DFT results

compound  system  theory  remark  result
bare W(110) surface  reaction [C4H9S]* + Mo(C6H6)2 → [C4H9S]Mo(C6H6)* + C6H6 at a full inhibitor layer of butanethiol (bound by BuSH → C4H9S* + ½ H2; 6.1 per nm²), less one molecule per cell,, 1.48 nm² cell, gas at 10 Pa  transition-state theory on optB88-vdW//r²SCAN+rVV10  not checked against measurements; from a constrained structure, not a true saddle; the reference layer relaxed to a lower form; the top is only an upper limit; the top may be a constrained point on the way into the layer; with estimated vibrations  log10 of the rate constant from the adsorbed state in s⁻¹ at 250 °C -24.2
bare Cu(111) surface  reaction Ru(EtCp)(dmpd) → Ru(dmpd)* + EtCp* (Ru(EtCp)(dmpd) = (2,4-dimethylpentadienyl)(ethylcyclopentadienyl)ruthenium) at a full inhibitor layer of butanethiol (bound by BuSH → C4H9S* + ½ H2; 6.1 per nm²), less one molecule per cell,, 1.48 nm² cell, gas at 10 Pa  transition-state theory on optB88-vdW//r²SCAN+rVV10  not checked against measurements; a surface atom is drawn up, over an unknown barrier; from a constrained structure, not a true saddle; its electronic state is in doubt; with estimated vibrations  log10 of the rate constant from the adsorbed state in s⁻¹ at 250 °C -24.9
amorphous HfO₂ with 6.7 OH per 100 Å² of surface  reaction O-[C3H9Si]* + ZrCl4 → O-ZrCl3* + [C3H9Si]Cl at a full inhibitor layer of (dimethylamino)trimethylsilane (bound by SiMe3(NMe2) + H* → SiC3H9* + C2H7N; 2.5 per nm²), less one molecule per cell,, 1.19 nm² cell, gas at 10 Pa  transition-state theory on ωB97M-V//r²SCAN+rVV10  not checked against measurements; one patch of a glass that a learned potential made; with estimated vibrations  log10 of the rate constant from the adsorbed state in s⁻¹ at 250 °C -9.4
bare Ru(0001) surface  reaction [C2H3O2]* + Ru(acac)3 → acac* + [C2H3O2]Ru(acac)2* (Ru(acac)3 = tris(acetylacetonato)ruthenium) at a full inhibitor layer of acetic acid (bound by AcOH → C2H3O2* + ½ H2; 7.6 per nm²), 1.57 nm² cell, gas at 10 Pa  transition-state theory on optB88-vdW//r²SCAN+rVV10  not checked against measurements; a structure isn't fully relaxed; a surface atom is drawn up, over an unknown barrier; from a constrained structure, not a true saddle; with estimated vibrations  log10 of the rate constant from the adsorbed state in s⁻¹ at 250 °C -46.2
amorphous SiO₂ with 4.1 OH per 100 Å² of surface  reaction O-[C5H10F3Si]* + MoCl5 → O-MoCl4* + [C5H10F3Si]Cl at a full inhibitor layer of (dimethylamino)dimethyl(3,3,3-trifluoropropyl)silane (bound by SiMe2(C2H4CF3)(NMe2) + H* → SiC5H10F3* + C2H7N; 2.1 per nm²), 1.45 nm² cell, gas at 10 Pa  transition-state theory on rev-vdW-DF2//r²SCAN+rVV10  not checked against measurements; one patch of a glass that a learned potential made; the slab has a lower form; with estimated vibrations  log10 of the rate constant from the adsorbed state in s⁻¹ at 400 °C -4.3
bare TiN(100)  reaction Mn(iPr-amd)2 → Mn(iPr-amd)* + iPr-amd* (Mn(iPr-amd)2 = bis(N,N'-diisopropylacetamidinato)manganese) at a full inhibitor layer of aniline (bound by aniline → C6H6N* + ½ H2; 4.5 per nm²), less one molecule per cell,, 1.78 nm² cell, gas at 10 Pa  transition-state theory on rev-vdW-DF2//r²SCAN+rVV10  not checked against measurements; a surface atom is drawn up, over an unknown barrier; from a constrained structure, not a true saddle; the top may be a constrained point on the way into the layer; with estimated vibrations  log10 of the rate constant from the adsorbed state in s⁻¹ at 250 °C -36.2